cubic Ta3Mn2C (P4_132) was studied in DFT-PBE, where its largest spin moment on one atom equals 2.460 μB.
Within PBE+U, monoclinic Sr3IrCr2O9 (C2/c) is found to have a largest spin moment on one atom of 2.770 μB.